Calculated properties

We ran hybrid DFT (HSE06) on the complex formed by W incorporated on the Hf sublattice and a vacancy on the Hf sublattice in monoclinic HfO₂ in P2₁/c (charge -3, spin 1/2, about C1 symmetry, nucleus: O with 1 W at 1.85 Å and 1 Hf at 2.01 Å, 1.85 Å from the atom with the most spin) (remark: the sign means little, as η is near 1) and found that its e²qQ/h for ¹⁷O is 2.80 MHz and its EFG asymmetry parameter η is 0.95.